| Compound | Method | Remark | Result |
|---|---|---|---|
| tetragonal Si3Ge (112) [diamond structure (110)] covered by rhombohedral TlSbTe2 (10-14) | r2SCAN+rVV10 | - | interfacial work of separation 1.23 J m⁻²; minimum interfacial distance 2.54 Å; interface dipole (ID) -0.849 eV |
| Au (111)/rhombohedral trifluoride-type AlF3 (10−10) | r2SCAN+rVV10 | this method failed a lab check: a work of adhesion's change between two substrates | interfacial work of separation 0.200 J m⁻²; min(W_sep, 2γ_metal) 0.198 J m⁻²; contact angle (CA) 147 ° |
| tetragonal Ga2AsP (100) [zincblende (110)] covered by cubic InSb (110), lattice match 3 | r2SCAN+rVV10 | - | interfacial work of separation 0.876 J m⁻²; minimum interfacial distance 2.52 Å; interface dipole (ID) -0.486 eV |
| cubic BaSe (100) covered by orthorhombic AuSn4 (010) | r2SCAN+rVV10 | this method failed a lab check: work of separation | interfacial work of separation 0.604 J m⁻² |